{"formula": "Lu2MgPd3", "sg": "P4/mmm", "case": "wavelength: 633, thickness: 10", "xc": "PBEsol, from the optical spectrum", "plasma frequency ω_p of the free electrons [eV]": 5.97}